DFT results

With DFT-r2SCAN, we obtain for monoclinic Y$_6$GaS$_5$ (yttrium gallium sulfide) in C2/m, no. 12 a second-order elastic constant C$_{11}$ of 157 GPa, a second-order elastic constant C$_{12}$ of 43.7 GPa, a second-order elastic constant C$_{13}$ of 60.0 GPa, a second-order elastic constant C$_{22}$ of 158 GPa, a second-order elastic constant C$_{23}$ of 60.5 GPa and a second-order elastic constant C$_{33}$ of 140 GPa. Calculations on triclinic Na$_2$SO$_4$·8H$_2$O in P$\bar{1}$, no. 2 with r2SCAN+rVV10 yield a second-order elastic constant C$_{45}$ of 0.2 GPa, a second-order elastic constant C$_{46}$ of 1.9 GPa and a second-order elastic constant C$_{56}$ of 0.3 GPa. Calculations on Ti5O8 in P1 with r2SCAN+U yield a second-order elastic constant C$_{11}$ of 284 GPa, a second-order elastic constant C$_{12}$ of 129 GPa, a second-order elastic constant C$_{13}$ of 142 GPa, a second-order elastic constant C$_{22}$ of 270 GPa, a second-order elastic constant C$_{23}$ of 137 GPa and a second-order elastic constant C$_{33}$ of 285 GPa. Calculations on monoclinic KVO$_2$(SeO$_4$)·H$_2$O in P2$_1$/c, no. 14 with DFT-r2SCAN yield a second-order elastic constant C$_{11}$ of 71.1 GPa, a second-order elastic constant C$_{12}$ of 27.9 GPa, a second-order elastic constant C$_{13}$ of 23.5 GPa, a second-order elastic constant C$_{22}$ of 68.6 GPa, a second-order elastic constant C$_{23}$ of 17.6 GPa and a second-order elastic constant C$_{33}$ of 75.1 GPa. With r2SCAN+rVV10, we obtain for orthorhombic Sr$_3$AlP$_3$ (strontium aluminum phosphide) in Cmce, no. 64 a second-order elastic constant C$_{44}$ of 32.1 GPa, a second-order elastic constant C$_{55}$ of 24.8 GPa and a second-order elastic constant C$_{66}$ of 26.6 GPa. Calculations on monoclinic Zr$_2$ZnSi$_2$ (zirconium zinc silicide) in C2/m, no. 12 with DFT-r2SCAN yield a second-order elastic constant C$_{46}$ of -14.0 GPa. Calculations on trigonal Ca-Au-Zn-Al compound CaAu$_2$ZnAl$_2$ in P$\bar{3}$m1, no. 164 with DFT-r2SCAN yield a second-order elastic constant C$_{11}$ of 169 GPa, a second-order elastic constant C$_{12}$ of 91.0 GPa, a second-order elastic constant C$_{13}$ of 37.6 GPa, a second-order elastic constant C$_{33}$ of 92.9 GPa, a second-order elastic constant C$_{44}$ of 20.8 GPa and a second-order elastic constant C$_{14}$ of -2.2 GPa. Calculations on monoclinic Sn(SO$_4$)$_2$·2H$_2$O in P2$_1$/c, no. 14 with r2SCAN+rVV10 yield a second-order elastic constant C$_{46}$ of -12.5 GPa. With r2SCAN+rVV10, we obtain for tetragonal ordered Ga$_{0.5}$Al$_{0.5}$Sb in I$\bar{4}$2d, no. 122 a second-order elastic constant C$_{11}$ of 88.3 GPa, a second-order elastic constant C$_{12}$ of 40.8 GPa, a second-order elastic constant C$_{13}$ of 41.4 GPa, a second-order elastic constant C$_{33}$ of 87.2 GPa, a second-order elastic constant C$_{44}$ of 42.8 GPa and a second-order elastic constant C$_{66}$ of 42.4 GPa. With DFT-r2SCAN, we obtain for CuCo4GaS8 in F-43m a second-order elastic constant C$_{11}$ of 192 GPa, a second-order elastic constant C$_{12}$ of 83.3 GPa and a second-order elastic constant C$_{44}$ of 74.3 GPa. With DFT-r2SCAN, we obtain for β-Y2Si2O7 in C2/m a second-order elastic constant C$_{46}$ of 27.8 GPa. With r2SCAN+rVV10, we obtain for monoclinic C$_{14}$H$_8$CuN$_8$ in Cc, no. 9 a second-order elastic constant C$_{46}$ of 0.3 GPa. With r2SCAN+rVV10, we obtain for triclinic YVSe$_2$S$_2$ in P$\bar{1}$, no. 2 a second-order elastic constant C$_{11}$ of 61.7 GPa, a second-order elastic constant C$_{12}$ of 11.8 GPa, a second-order elastic constant C$_{13}$ of 9.7 GPa, a second-order elastic constant C$_{22}$ of 45.9 GPa, a second-order elastic constant C$_{23}$ of 8.6 GPa and a second-order elastic constant C$_{33}$ of 30.6 GPa. Calculations on Li4PdSnO6 in C2 with DFT-r2SCAN yield a second-order elastic constant C$_{44}$ of 43.5 GPa, a second-order elastic constant C$_{55}$ of 47.7 GPa, a second-order elastic constant C$_{66}$ of 73.5 GPa, a second-order elastic constant C$_{15}$ of 15.5 GPa, a second-order elastic constant C$_{25}$ of -22.0 GPa and a second-order elastic constant C$_{35}$ of -1.6 GPa. With DFT-r2SCAN, we obtain for orthorhombic Y-Al-Sn compound Y$_2$Al$_3$Sn$_4$ in Cmce, no. 64 a second-order elastic constant C$_{44}$ of 34.2 GPa, a second-order elastic constant C$_{55}$ of 22.6 GPa and a second-order elastic constant C$_{66}$ of 31.9 GPa. Calculations on monoclinic BaMn$_6$O$_{12}$ (barium manganese oxide) in C2/m, no. 12 with r2SCAN+U yield a second-order elastic constant C$_{46}$ of -2.9 GPa. With DFT-r2SCAN, we obtain for monoclinic AlPO$_4$ (aluminium orthophosphate) in C2, no. 5 a second-order elastic constant C$_{11}$ of 20.0 GPa, a second-order elastic constant C$_{12}$ of 5.7 GPa, a second-order elastic constant C$_{13}$ of 4.5 GPa, a second-order elastic constant C$_{22}$ of 45.5 GPa, a second-order elastic constant C$_{23}$ of -5.6 GPa and a second-order elastic constant C$_{33}$ of 32.3 GPa. Calculations on alpha-Zn3(PO4)2 in C2/c with DFT-r2SCAN yield a second-order elastic constant C$_{11}$ of 89.7 GPa, a second-order elastic constant C$_{12}$ of 41.0 GPa, a second-order elastic constant C$_{13}$ of 20.3 GPa, a second-order elastic constant C$_{22}$ of 100 GPa, a second-order elastic constant C$_{23}$ of 34.5 GPa and a second-order elastic constant C$_{33}$ of 32.4 GPa. Calculations on tetragonal Fe$_4$CoB$_2$P in I4/mcm, no. 140 with DFT-r2SCAN yield a second-order elastic constant C$_{11}$ of 308 GPa, a second-order elastic constant C$_{12}$ of 95.8 GPa, a second-order elastic constant C$_{13}$ of 164 GPa, a second-order elastic constant C$_{33}$ of 276 GPa, a second-order elastic constant C$_{44}$ of 119 GPa and a second-order elastic constant C$_{66}$ of 133 GPa. Calculations on tetragonal Li$_6$Si$_2$O$_7$ (hexalithium disilicate) in P$\bar{4}$2$_1$m, no. 113 with DFT-r2SCAN yield a second-order elastic constant C$_{11}$ of 174 GPa, a second-order elastic constant C$_{12}$ of 75.9 GPa, a second-order elastic constant C$_{13}$ of 46.2 GPa, a second-order elastic constant C$_{33}$ of 127 GPa, a second-order elastic constant C$_{44}$ of 58.1 GPa and a second-order elastic constant C$_{66}$ of 94.9 GPa. Calculations on triclinic Cu$_9$O$_2$(PO$_4$)$_4$(OH)$_2$ in P$\bar{1}$, no. 2 with DFT-r2SCAN yield a second-order elastic constant C$_{24}$ of -7.6 GPa, a second-order elastic constant C$_{25}$ of -7.6 GPa, a second-order elastic constant C$_{26}$ of -14.7 GPa, a second-order elastic constant C$_{34}$ of -22.2 GPa, a second-order elastic constant C$_{35}$ of 2.2 GPa and a second-order elastic constant C$_{36}$ of 0.5 GPa. With r2SCAN+U, we obtain for monoclinic NH$_4$VBP$_2$O$_8$(OH) in P2$_1$/c, no. 14 a second-order elastic constant C$_{44}$ of 27.5 GPa, a second-order elastic constant C$_{55}$ of 38.3 GPa, a second-order elastic constant C$_{66}$ of 50.0 GPa, a second-order elastic constant C$_{15}$ of 25.1 GPa, a second-order elastic constant C$_{25}$ of 18.4 GPa and a second-order elastic constant C$_{35}$ of 25.2 GPa. With DFT-r2SCAN, we obtain for orthorhombic Sr$_8$Cu$_3$In$_4$N$_5$ (strontium copper indium nitride) in Immm, no. 71 a second-order elastic constant C$_{44}$ of 31.4 GPa, a second-order elastic constant C$_{55}$ of 30.2 GPa and a second-order elastic constant C$_{66}$ of 25.7 GPa. With DFT-r2SCAN, we obtain for hexagonal CsCa(CO$_3$)F in P$\bar{6}$2m, no. 189 a second-order elastic constant C$_{11}$ of 99.9 GPa, a second-order elastic constant C$_{12}$ of 38.1 GPa, a second-order elastic constant C$_{13}$ of 29.9 GPa, a second-order elastic constant C$_{33}$ of 94.9 GPa and a second-order elastic constant C$_{44}$ of 22.7 GPa. With DFT-r2SCAN, we obtain for Y4Ga5Si2 in P2/m a second-order elastic constant C$_{46}$ of 0.8 GPa. Calculations on triclinic NiFe$_2$V$_3$(PO$_4$)$_6$ in P1, no. 1 with r2SCAN+U yield a second-order elastic constant C$_{44}$ of 56.1 GPa, a second-order elastic constant C$_{55}$ of 49.0 GPa, a second-order elastic constant C$_{66}$ of 52.7 GPa, a second-order elastic constant C$_{14}$ of 9.9 GPa, a second-order elastic constant C$_{15}$ of 2.3 GPa and a second-order elastic constant C$_{16}$ of 2.3 GPa. With DFT-r2SCAN, we obtain for Ba4Hf3TiO12 in Amm2 a second-order elastic constant C$_{44}$ of 103 GPa, a second-order elastic constant C$_{55}$ of 101 GPa and a second-order elastic constant C$_{66}$ of 102 GPa. With DFT-r2SCAN, we obtain for MoCr2Ga in Ama2 a second-order elastic constant C$_{44}$ of 113 GPa, a second-order elastic constant C$_{55}$ of 97.6 GPa and a second-order elastic constant C$_{66}$ of 88.9 GPa. Calculations on Pt2AuGe4 in C2/m with DFT-r2SCAN (remark: elastically unstable) yield a second-order elastic constant C$_{46}$ of -0.4 GPa. With DFT-r2SCAN, we obtain for PaO(AsO4) in C2/c a second-order elastic constant C$_{46}$ of 2.9 GPa. Calculations on Hf2WMn3 in R-3m with DFT-r2SCAN yield a second-order elastic constant C$_{11}$ of 295 GPa, a second-order elastic constant C$_{12}$ of 92.7 GPa, a second-order elastic constant C$_{13}$ of 111 GPa, a second-order elastic constant C$_{33}$ of 333 GPa, a second-order elastic constant C$_{44}$ of 72.1 GPa and a second-order elastic constant C$_{14}$ of 0.8 GPa. Calculations on SrMo(PO4)2 in P-1 with r2SCAN+U yield a second-order elastic constant C$_{24}$ of -26.9 GPa, a second-order elastic constant C$_{25}$ of 8.2 GPa, a second-order elastic constant C$_{26}$ of 4.4 GPa, a second-order elastic constant C$_{34}$ of -18.3 GPa, a second-order elastic constant C$_{35}$ of 28.5 GPa and a second-order elastic constant C$_{36}$ of -3.4 GPa.